[r2SCAN+rVV10 with HSE06 band edges] tetragonal Ba4Sb2O(001)/cubic C(100), lattice match 2: VBO (Ba4Sb2O relative to C) = 2.26 eV, CBO (Ba4Sb2O relative to C) = -2.08 eV
[r2SCAN+rVV10 with HSE06 band edges] tetragonal Cs2HgO2(001)/hexagonal BN(0001): VBO (Cs2HgO2 relative to BN) = 2.91 eV, CBO (Cs2HgO2 relative to BN) = 0.804 eV
[r2SCAN+rVV10 with HSE06 band edges] R-3m CuFeO2(01-12) on P4/nmm SrHCl(001): VBO (CuFeO2 relative to SrHCl) = 0.957 eV, CBO (CuFeO2 relative to SrHCl) = -2.37 eV
[r2SCAN+rVV10 with HSE06 band edges] cubic Rb2PtCl6(100)/cubic MgTe2(100): VBO (Rb2PtCl6 relative to MgTe2) = -2.02 eV, CBO (Rb2PtCl6 relative to MgTe2) = -0.747 eV
[r2SCAN+rVV10 with HSE06 band edges] cubic ZnS(110)/rhombohedral Sb2Te3(0001): VBO (ZnS relative to Sb2Te3) = -1.77 eV, CBO (ZnS relative to Sb2Te3) = 1.43 eV
[r2SCAN+rVV10 with HSE06 band edges] P4/nmm BiOF(001) on Fm-3m MgS(100), fit 2: VBO (BiOF relative to MgS) = -2.50 eV, CBO (BiOF relative to MgS) = -2.13 eV
[r2SCAN+rVV10 with HSE06 band edges] orthorhombic AlInN2(110) [wurtzite (10-10)]/monoclinic SrNb2O6(101): VBO (AlInN2 relative to SrNb2O6) = 2.08 eV, CBO (AlInN2 relative to SrNb2O6) = 0.0883 eV
[r2SCAN+rVV10 with HSE06 band edges] orthorhombic Ba2ZnAs2(110)/trigonal SnS2(0001): VBO (Ba2ZnAs2 relative to SnS2) = 1.95 eV, CBO (Ba2ZnAs2 relative to SnS2) = 0.782 eV
[r2SCAN+rVV10 with HSE06 band edges] cubic GaSb(110)/cubic FeSi(110): VBO (GaSb relative to FeSi) = 0.323 eV, CBO (GaSb relative to FeSi) = -0.519 eV
[r2SCAN+rVV10 with HSE06 band edges] hexagonal WS2(0001)/trigonal Mg3Sb2(01-11), lattice match 3: VBO (WS2 relative to Mg3Sb2) = -0.0728 eV, CBO (WS2 relative to Mg3Sb2) = 0.914 eV
[r2SCAN+rVV10 with HSE06 band edges] tetragonal CuBSe2(101)/monoclinic ZrS3(001): VBO (CuBSe2 relative to ZrS3) = 1.48 eV, CBO (CuBSe2 relative to ZrS3) = 1.86 eV
[r2SCAN+rVV10 with HSE06 band edges] Pca21 Bi2MoO6(100) on Fd-3m Ge(110): VBO (Bi2MoO6 relative to Ge) = -2.92 eV, CBO (Bi2MoO6 relative to Ge) = -0.548 eV